Computed values

At the HSE06@PBE level, a two-dimensional crystal of BiSbTe3 [R3m] (2-layer-thick film) (remark: doubtful) shows an IP of 4.81 eV. According to PBE, ilmenite-type ZnGeO3 [R-3] has an average volume per atom of 10.3 Å³/atom. According to PBEsol, a (100) film of Ga2O3 (about 12 Å thick, with In for the outermost Ga) has a calculated minimum direct band gap of 2.127 eV. At the LDA level, the (10-10) Hf2TiC3 surface [P-3m1] (film 11.1 angstroms in thickness) shows a WF of 3.88 eV. According to HSE06@PBE, the (100) In2GaP2As surface [Imm2] (film 4.2 angstroms in thickness) has a calculated minimum direct band gap of 2.510 eV. At the PET-OMat-S (machine-learned potential) level, Ni4SiGe3 [Pm] shows an excess enthalpy over a mechanical mixture of Pnma NiGe and Pnma NiSi of 8.880 meV per atom. According to PBEsol, the (001) ScLuO3 surface [C2/m] (film 5.9 angstroms in thickness) has a γ_surf of 0.98 J/m². At the PBEsol level, ScVSi2 [Pmc21] shows a density of states within about 0.2 eV of the Fermi energy of 0.347 states/eV per atom. According to PBE, a thin film exposing the (111) face of NbIr3 (thickness ~9 Å, Co replacing the outermost Ir atoms) (remark: doubtful) has a distance from a substituted site to the nearest host atom in the film of 2.526 Å. At the PBE level, the (001) β-MoB surface [Cmcm] (film 6.1 angstroms in thickness) (remark: doubtful: it includes the strain energy of another functional's geometry) shows a γ_surf of 3.44 J/m². At the optB86b-vdW level, the (010) ordered Ga1.5Al0.5S3 surface [Cm] (film 7.3 angstroms in thickness) (remark: doubtful: it includes the strain energy of another functional's geometry) shows a γ_surf of 0.54 J/m². At the PBE+D3(BJ) level, a two-dimensional crystal of 3R-NbSe2 (2-layer-thick film) shows a mean NN distance of 2.597 Å, a geometric thickness (center to center of the outermost atoms) of 9.621 Å and a mean interlayer d-spacing of 6.247 Å. According to MACE-MPA-0+D3(BJ) (machine-learned potential), a Hg substitutional on Ga (Hg_Ga) in InGaO3 [R32] (substitution level 1/8) has an energy of substitution of 4.67 eV. At the PBEsol level, the (11-20) Al5P3N2 surface [R3m] (film 5.4 angstroms in thickness) shows an electron affinity of 4.57 eV. At the PBEsol level, a two-dimensional crystal of InGa5Se3S3 (remark: doubtful) shows an electron affinity of 3.85 eV. According to PBE, a neutral Se vacancy (V_Se) in ordered CdS0.5Se0.5 [R-3m] (cell size N_atoms = 28) has an avg. 1NN radial relaxation around the defect (+ outward, − inward) of 0.175 Å and a largest atomic shift in the host crystal of 0.178 Å.